crystal & system & functional & remark & result \\
\hline
reaction cyclo[CCCHCHCH]* → CCHCHCHC* on Al-terminated γ-TiAl(110) & - & RPBE//rev-vdW-DF2 & not checked against measurements & ΔE$_{rxn}$ (species adsorbed separately) -0.40 eV \\
gas-phase reaction BiF → Bi + F & - & PBE0-D3(BJ) & spin-orbit coupling is treated only roughly & Bi-F bond distance to the departing ligand in the reactant complex 2.021 Å; total Wiberg-Mayer bond index to the leaving ligand 0.70; relaxed force constant of the bond that breaks 317 N/m; Bader charge of the leaving ligand in the reactant -0.69 e; D$_e$ (frozen fragment geometries) 376 kJ/mol \\
Si(110) surface with all other sites capped by H & band of the symmetric Si-H stretch of SiH3 bonded to Ge (one mode per cell) at the reacting site before the step SiH3* → SiH* + H2(g) (at two bonded surface atoms (Ge-SiH3 and Ge-H)), simulation cell of 1.3 nm² & rev-vdW-DF2 & not checked against measurements & surface-normal component of the infrared intensity per cell 31 km/mol \\
O interstitial defect in amorphous InGaZnO$_4$ & per-site values, averaged & r2SCAN meta-GGA & a learned potential made the glass; not checked against measurements, and a related check on crystals missed & trap level E$_t$ − E$_v$ (0/-2) 0.53 eV \\
the gas-phase dissociative electron attachment e⁻ + Rh(MeCp)(C4H6) → Rh(MeCp)⁻ + 1,3-C4H6 & ligand: butadiene & ωB97M-V//ωB97X-D3(BJ) & not checked against measurements & minimum energy thermochemically required for the reaction at 0 K 2.63 eV \\
ZnO (hexagonal, P63mc) with 6.25% Mg occupancy on the Zn site (2.6×10²¹ cm⁻³) & neutral dopants in a periodic supercell, undoped r2SCAN lattice parameters, without SOC & TASK on r2SCAN geometries & the same calculation in HSE06 missed its lab check & calculated change in E$_g$ with doping (host-like valence edge to host-like conduction edge) 0.163 eV \\
aqueous hydrolysis of the silicon–nitrogen bond by H2O in silicon nitride modeled as the Si(OH)$_3$-N(SiH$_3$)$_2$ cluster & 3 additional explicit water molecules, pure water, direct pathway without an adduct, not the lowest path found & PBE0-D3(BJ)/SMD//B3LYP-D4 & this method missed its lab check; ωB97M-V's Si-N barriers are far below those from measured etch rates & Gibbs energy of activation at 25 °C taken as the largest increase from the reactants or any preceding minimum 110.4 kJ/mol \\
gas-phase dissociative ionization e⁻ + SiH2Et → SiHEt⁺ + H + 2 e⁻ & - & ωB97M-V//ωB97X-D3(BJ) & not checked against measurements & minimum energy thermochemically required for the reaction at 0 K 10.81 eV \\